Simulation summary

Calculations on La2AuTe4 (P21/m) with r²SCAN+rVV10 yield a calculated band gap including spin-orbit coupling of 0.00 eV.

With r²SCAN+U+rVV10, we obtain for Cs₂RbMoBr₆ (Fm3̄m) an effective mass of electrons of 0.99 m0.

Calculations on Hf3FePd12 (P4/mmm) with r2SCAN meta-GGA yield a magnetic moment per atom of 0.00 Bohr magnetons per atom.

With r2SCAN meta-GGA, we obtain for Ac2AsH2I (P-3m1) a band center ε_4p − E_VBM of occupied As states of -0.78 eV, a number of electrons in occupied 1s states per H atom of 1.1, a band center ε_1s − E_VBM of occupied H states of -2.33 eV, a number of electrons in occupied 5p states per I atom of 5.2 and a band center ε_5p − E_VBM of occupied I states of -3.37 eV.

With r2SCAN meta-GGA, we obtain for Ti3Zn4Al2 (C2/m) an unscreened free-carrier plasma energy ħω_p of 3.32 eV, a smallest principal Drude plasma energy ħω_p of 2.39 eV, a position of the lowest plasmon resonance of 15.87 eV, a percentage of solar radiation absorbed by an opaque slab of 48 %, a visible transmittance T_vis at a film thickness of 10 nm of 33 % and a hyperbolic spectral bandwidth Δ(ħω) of 0.00 eV.

With r2SCAN meta-GGA, we obtain for Rh₃Bi₂As₂ (P2₁/c) a bismuth electric field gradient (Vzz) of 42.9 ×10²¹ V/m², a η of the EFG at Bi of 0.39, a size of the Bi NMR quadrupolar coupling CQ of 438 MHz, a highest pure quadrupole resonance frequency of bismuth of 72.0 MHz, an arsenic electric field gradient (Vzz) of 14.8 ×10²¹ V/m² and a η of the EFG at As of 0.51.

Calculations on Y₂NS (R3̄m) with r2SCAN meta-GGA yield a ratio of absorption cross-section to particle volume for a small sphere suspended in water at wavelengths of 400 to 700 nm of 27 μm²/μm³ and a ratio of absorption cross-section to particle volume for a small sphere suspended in water at wavelengths of 700 to 1350 nm of 14 μm²/μm³.

With r2SCAN meta-GGA, we obtain for Ni5Rh5Pt2 (C2/m) a plasma frequency ωp of 4.70 eV, an rms electron group velocity at EF of 3.30 ×10⁵ m/s, an interconnect figure of merit ρλ of 8.66 ×10⁻¹⁶ Ω m², a minimum plasma energy ħω_p of 4.08 eV, a largest principal plasma frequency of 4.99 eV and a ρλ along the most favorable axis of 7.61 ×10⁻¹⁶ Ω m².